crystal  symmetry  system  method  remark  result
InLaPo2  No. 38  -  DFT-PBEsol  doubtful: the gap is so narrow that the bands may be crossed or inverted  theoretical band gap 0.05 eV
Zr5Fe4Co  P4/mmm  (110) surface, 8.9 Å film  hybrid DFT (HSE06)  -  magnetic moment 0.55 μB/atom